Computed values

When Nb₁₆SrBa₇O₄₈ [Fmm2] is calculated with r²SCANh, the calculated SOC-corrected band gap is 3.42 eV, the crystal density is 5.55 g/cc and the decomposition energy ΔEd (compound minus competing phases) is 39 meV atom⁻¹.